formula & space group & system & method & remark & result \\
\hline
wurtzite AlN & P63mc & Na on Al's site, net spin 2 μB at charge 0 and 1 μB at charge -1, in a metastable form at charge -1 & HISS & such values missed their lab check & luminescence band width at 0 K for capture of an electron by the defect with charge 0 0.60 eV; emission linewidth at 0 K for hole capture by the -1 charge state 0.56 eV \\
reaction RhCp(CO)2* → Rh(cyclo[CCHCHCHCH])(CO)2* + H* on Rh(211) precovered with 11.2 H per nm² & - & 1.78 nm² cell & harmonic transition-state theory on optB88-vdW//rev-vdW-DF2 & the same calculation in rev-vdW-DF2 missed its lab check on clean surfaces' barriers; the barrier may be too low, as DFT didn't follow the whole path; DFT didn't follow the whole path; the saddle is mainly another motion than the bond's breaking; may be too fast, as any rise to the separated fragments isn't counted & log10 of the reactive sticking probability at 300 °C, assuming no blocking by the layer 0.0 \\